Calculations on Ag2Ga2TeSe3 (C2) with r²SCAN+rVV10 yield a density of 5.79 g/cm³, an energy above competing phases of 12 meV/atom and a cohesive energy of 3.33 eV/atom. With r2SCAN meta-GGA, we obtain for ordered In0.5Al0.5P (Pmn21) a density of 3.68 g/cm³, an energy above competing phases of 10 meV/atom and a cohesive energy of 3.74 eV/atom. With r2SCAN meta-GGA, we obtain for FeV2N3 (P-6m2) a density of 6.53 g/cm³, an energy above competing phases of 57 meV/atom, a cohesive energy of 5.62 eV/atom and a states at Fermi level of 0.18 per eV per atom. Calculations on Tl2InSe3 (Ibam) with r²SCAN+rVV10 yield a density of 7.52 g/cm³, an energy above competing phases of 1 meV/atom and a cohesive energy of 3.14 eV/atom. With r²SCAN+U, we obtain for PdCr2O6 (Cmmm) a density of 5.72 g/cm³, an energy above competing phases of 31 meV/atom and a states at Fermi level of 0.30 per eV per atom. With r²SCAN+U, we obtain for Bi2NiO6 (P321) a density of 8.61 g/cm³, an energy above competing phases of 26 meV/atom and a states at Fermi level of 0.16 per eV per atom. Calculations on Sr3Ta2O7 (Cmcm) with r2SCAN meta-GGA yield a density of 7.32 g/cm³, an energy above competing phases of 78 meV/atom, a cohesive energy of 6.53 eV/atom and a states at Fermi level of 0.20 per eV per atom. Calculations on Sc3Ti3C4 (P-3m1) with r2SCAN meta-GGA yield a density of 3.92 g/cm³, an energy above competing phases of 51 meV/atom, a cohesive energy of 6.41 eV/atom and a states at Fermi level of 0.41 per eV per atom.